DFT results

According to DFT-r2SCAN, the (100) surface of Li3Ba2NbN4 [C2/c] has a surface energy of 0.85 J/m².
At the DFT-r2SCAN level, the (111) surface plane of Ge19Sb4I4 [P-43n] (remark: may be polar) shows a surface energy of 0.63 J/m².
At the r2SCAN+rVV10 level, the (001) surface plane of anti-K2NiF4-type Ca4Bi2O shows a surface energy of 0.53 J/m².
According to DFT-r2SCAN, the (301) surface plane of La2GdSi2 [P4/mbm] has a surface energy of 1.07 J/m².
According to DFT-PBEsol, the (001) surface plane of Ni2GaS3 [Cc] (spin polarization neglected) has a surface energy of 0.52 J/m².
According to DFT-r2SCAN, the (11-1) surface plane of Th6N5 [C2/m] has a surface energy of 1.37 J/m².
According to DFT-r2SCAN, the (20-21) surface plane of Ti2CAs [P63/mmc] has a surface energy of 1.66 J/m².
According to DFT-r2SCAN, the (001) surface plane of Ba4SnSb [I4mm] has a surface energy of 0.42 J/m².
At the r2SCAN+U level, the (120) surface plane of Ni5GeO4(BO3)2 [Pmc21] shows a surface energy of 1.11 J/m².
At the DFT-r2SCAN level, the (170) surface plane of TiVB3 [Cmcm] shows a surface energy of 3.48 J/m².
According to DFT-r2SCAN, the (0001) surface of C40 CrSi2 [P6222] (no spin) has a surface energy of 2.00 J/m².
At the DFT-r2SCAN level, the (0001) surface plane of La2C [R-3m] shows a surface energy of 0.48 J/m².
According to DFT-r2SCAN, the (221) surface plane of Li4BaPd2 [P42/mnm] has a surface energy of 0.63 J/m².
At the DFT-r2SCAN level, the (100) surface of SrIn2O4 [Pnma] shows a surface energy of 1.19 J/m².
At the r2SCAN+rVV10 level, the (33-1) surface plane of Mg2CdTe3 [Cc] shows a surface energy of 0.44 J/m².
According to DFT-r2SCAN, the (230) surface plane of CdIn2GeN4 [Pmn21] has a surface energy of 1.50 J/m².